Simulation summary

[PBE] Sc2PBr2Cl [#47]: ρ_calc = 3.529 g cm⁻³, mean nearest-neighbor separation = 2.617 Å, a = 5.172 Å, unit cell dimension b = 5.357 Å, lattice parameter c = 5.369 Å, mean interatomic distance between bromine and its 2 nearest neighbouring atoms = 2.632 Å